SnScAuS3 in Cmcm / HSE06 / calculated bandgap 1.02 eV